| crystal | symmetry | system | method | result |
|---|---|---|---|---|
| HfRhGe | P-62m | +1.5% biaxial strain in the (10-10) plane | DFT (PBEsol) | cell volume per atom 16.3 A^3/atom |
| GaIn<sub>5</sub>N<sub>6</sub> | P3m1 | +1.5% biaxial strain in the (11-20) plane | GFN1-xTB (tight binding) | E(ε) − E(0) 3.085 meV atom⁻¹; average of the two in-plane principal stresses (tension taken as positive) 1.976 GPa |